Simulation summary

Within r²SCAN+U+rVV10, Cs2CoCl5 [P4/mmm] is found to have a density of 3.31 g/cm³ and an energy above competing phases of 57 meV/atom. Within r²SCAN+rVV10, NbO(PO4) [C2] is found to have a density of 4.09 g/cm³, an energy above competing phases of 17 meV/atom and a cohesive energy of 6.22 eV/atom. Within DFT (r2SCAN), ZnTiN2 [Pmc21] is found to have a density of 4.91 g/cm³ and a cohesive energy of 4.99 eV/atom. Within DFT (r2SCAN), Sc3CrO6 [R-3] is found to have a density of 4.14 g/cm³, an energy above competing phases of -6 meV/atom and a cohesive energy of 6.77 eV/atom. K3Fe8F24 [Cmmm] was studied in r²SCAN+U+rVV10, where its density equals 3.36 g/cm³, its energy above competing phases equals 46 meV/atom and its states at Fermi level equals 0.30 per eV per atom. Within DFT (PBE), CeMgAg2 [Fm-3m] is found to have a density of 6.87 g/cm³, an energy above competing phases of 18 meV/atom, a cohesive energy of 2.92 eV/atom and a states at Fermi level of 2.22 per eV per atom. Fe3GaAs [P-6m2] was studied in DFT (PBE), where its density equals 7.51 g/cm³, its cohesive energy equals 4.16 eV/atom and its states at Fermi level equals 0.65 per eV per atom. Within DFT (r2SCAN), Sc4Pt3Si2 [P-62m] is found to have a density of 8.71 g/cm³, an energy above competing phases of 80 meV/atom, a cohesive energy of 5.85 eV/atom and a states at Fermi level of 0.53 per eV per atom. K7Mn2O6I3 [Cm] was studied in DFT (r2SCAN), where its density equals 2.66 g/cm³, its energy above competing phases equals 28 meV/atom and its cohesive energy equals 3.69 eV/atom. Within DFT (r2SCAN), BaSrThHfO6 [R3] is found to have a density of 7.59 g/cm³, an energy above competing phases of 82 meV/atom and a cohesive energy of 6.92 eV/atom. Cr2BC [Cmcm] was studied in DFT (r2SCAN), where its density equals 6.12 g/cm³, its energy above competing phases equals 14 meV/atom, its cohesive energy equals 5.39 eV/atom and its states at Fermi level equals 0.45 per eV per atom. Within r²SCAN+rVV10, CsInBr3 [P21/c] is found to have a density of 4.39 g/cm³, an energy above competing phases of 21 meV/atom and a cohesive energy of 2.99 eV/atom. CsBH4S4 [Cc] was studied in DFT (r2SCAN), where its density equals 1.98 g/cm³ and its cohesive energy equals 3.34 eV/atom. L21 Au2TiIn was studied in DFT (r2SCAN), where its density equals 12.83 g/cm³, its energy above competing phases equals 77 meV/atom, its cohesive energy equals 3.80 eV/atom and its states at Fermi level equals 0.49 per eV per atom. Within DFT (r2SCAN), RbKFe2S4 [C2] is found to have a density of 2.90 g/cm³, an energy above competing phases of 2 meV/atom and a cohesive energy of 3.89 eV/atom. Tl2CdSnTe4 [I-42m] was studied in DFT (PBE), where its density equals 6.91 g/cm³, its energy above competing phases equals 2 meV/atom and its cohesive energy equals 2.51 eV/atom. Within r²SCAN+rVV10, MgSiTe3 [C2/m] is found to have a density of 4.16 g/cm³ and a cohesive energy of 3.21 eV/atom. RbLaHf2O6 [R3] (spin-restricted) was studied in r²SCAN+rVV10, where its density equals 8.10 g/cm³ and its cohesive energy equals 7.10 eV/atom. KNaCoO3 [I4mm] was studied in r²SCAN+U, where its density equals 3.43 g/cm³. Li9La2Ge4 [C2/m] (spin-restricted) was studied in r²SCAN+rVV10, where its density equals 3.64 g/cm³, its cohesive energy equals 3.02 eV/atom and its states at Fermi level equals 0.281 per eV per atom. MoSeS [R-3m] was studied in r²SCAN+D4, where its density equals 5.89 g/cm³ and its energy above competing phases equals 11 meV/atom. Within r²SCAN+rVV10, TlSbTeSe [R3m] is found to have a density of 7.17 g/cm³, an energy above competing phases of 5 meV/atom and a cohesive energy of 2.90 eV/atom. NiHg7OF [C2/m] was studied in DFT (r2SCAN), where its density equals 12.01 g/cm³, its energy above competing phases equals 67 meV/atom, its cohesive energy equals 1.60 eV/atom and its states at Fermi level equals 0.25 per eV per atom. Within DFT (r2SCAN), Ba2SrAu [P63/mmc] is found to have a density of 4.41 g/cm³ and a cohesive energy of 2.71 eV/atom.